α-cristobalite SiO2(101) with 4.9 Cl per nm², surface O atom (bonded to 2 Si; 1.9 Å below the surface's top heavy atom; one of 4 alike) by r2SCAN+rVV10 -> oxygen–silicon bond length 1.61 Å
amorphous InGaZnO4, In atom (neighbours O at 2.08, 2.10, 2.11, 2.17, 2.24 and 2.31 Å; nearest metal Ga at 3.09 Å; 4.02 Å from the defect) at an O vacancy (charge +1; the missing O was bonded to 2 In and 1 Ga; nearest metals In at 2.1 Å, In at 2.2 Å, Ga at 3.0 Å, In at 3.2 Å and Ga at 3.5 Å) by HSE06 on r2SCAN geometries (remark: a learned potential made the glass; it may ionize in a larger cell; this form is never the stable one in HSE06) -> integrated s spin density within the atom's PAW sphere 0.004 electrons, p-electron spin moment of the atom within its PAW sphere 0.002 electrons, l = 2 spin population in the atom's PAW augmentation sphere 0.001 electrons